{"formula": "WN", "sg": "No. 194", "xc": "vdW-DF", "electronic density of states near the Fermi level (within about 0.2 eV) [states/eV per atom]": 0.747, "⟨vF⟩ [10⁵ m/s]": 3.825}
{"formula": "B2 AuY", "sg": "Pm-3m", "xc": "GGA-PBEsol", "electronic density of states near the Fermi level (within about 0.2 eV) [states/eV per atom]": 0.607, "⟨vF⟩ [10⁵ m/s]": 6.030, "orientationally averaged unscreened plasma frequency [eV]": 5.366, "orientation-averaged ρλ product [10⁻¹⁶ Ω m²]": 11.90}
{"formula": "WC-type NbN", "sg": "No. 187", "case": "uniaxial [11-20] strain of +2%", "xc": "GGA-PBE", "electronic density of states near the Fermi level (within about 0.2 eV) [states/eV per atom]": 0.112, "E(ε) − E(0) [meV atom⁻¹]": 6.440, "uniaxial normal stress (compression negative) [GPa]": 9.239}
{"formula": "AgCuIn2", "sg": "P3m1", "xc": "WC", "electronic density of states near the Fermi level (within about 0.2 eV) [states/eV per atom]": 0.360}